1. polycrystalline fluorite CoSi2 interconnect line with a 1 nm nonconducting liner, trench depth = 2 × width, 295 K, diffuse wall scattering, grains as long as the line is wide: r²SCAN + a Boltzmann-Landauer line model (remark: not checked against measurements; some of the line model's inputs missed their lab checks; the comparison may favor copper; the grain boundaries' resistance may not be converged; a grain boundary is taken without spin, though a magnetic state lies lower; the grain boundaries' resistance may depend on the cell) ratio of its resistance to that of a Cu line with a 2 nm liner (10 nm wide trench) 2.80, ratio of its resistance to that of a Cu line with a 2 nm liner (20 nm wide trench) 3.88, ratio of its resistance to that of a Cu line with a 2 nm liner (50 nm wide trench) 4.64
2. polycrystalline hcp Ru interconnect line with a 1 nm nonconducting liner, trench depth = 2 × width, 295 K, diffuse wall scattering, grains as long as the line is wide: r²SCAN + a Boltzmann-Landauer line model (remark: not checked against measurements; some of the line model's inputs missed their lab checks; the comparison may favor copper; the functionals differ widely on the bulk resistivity; the grain boundaries' resistance may not be converged) ratio of its resistance to that of a Cu line with a 2 nm liner (10 nm wide trench) 1.20, ratio of its resistance to that of a Cu line with a 2 nm liner (20 nm wide trench) 1.90, ratio of its resistance to that of a Cu line with a 2 nm liner (50 nm wide trench) 2.70
3. polycrystalline IrAl (CsCl structure) interconnect line with a 0.5 nm insulating liner, trench depth = 2 × width, 295 K, diffuse wall scattering, grains as long as the line is wide: r²SCAN + a Boltzmann-Landauer line model (remark: not checked against measurements; some of the line model's inputs missed their lab checks; the comparison may favor copper; the functionals differ widely on the bulk resistivity; the grain boundaries' resistance may not be converged) ratio of its resistance to that of a Cu line with a 2 nm liner (10 nm wide trench) 6.24, ratio of its resistance to that of a Cu line with a 2 nm liner (20 nm wide trench) 8.46, ratio of its resistance to that of a Cu line with a 2 nm liner (50 nm wide trench) 7.69
4. a polycrystalline fcc Rh interconnect line with no liner, trench twice as deep as wide, 295 K, diffuse walls, grains as long as the conductor is wide: r²SCAN + a Boltzmann-Landauer line model (remark: not checked against measurements; some of the line model's inputs missed their lab checks; the comparison may favor copper; the functionals differ widely on the bulk resistivity) ratio of its resistance to that of a Cu line with a 2 nm liner (10 nm wide trench) 0.507, ratio of its resistance to that of a Cu line with a 2 nm liner (20 nm wide trench) 1.03, ratio of its resistance to that of a Cu line with a 2 nm liner (50 nm wide trench) 1.70